When aqueous [Cu(C3H4N2)2(OH)(H2O)2]⁺ (square pyramidal, doublet, ligand bound by 2 ring N, protonated at ring N ×2; ligand, in any protonation state: imidazole) is calculated with ωB97M-V/SMD//B3LYP-D4 with no outer waters, the lowest Wiberg bond order from Cu to the ligand's ring N is 0.22, the highest Wiberg bond order from Cu to the ligand's ring N is 0.24, the Wiberg bond order from Cu to hydroxide is 0.32, the lowest Wiberg bond order from Cu to water is 0.05 and the highest Wiberg bond order from Cu to water is 0.13.